According to DD-r2SCANH, Cs₂H₂Te (C2/c) (ε_biax = +2% in the (010) plane, all other strains zero) has a calculated band-gap energy of 4.63 eV.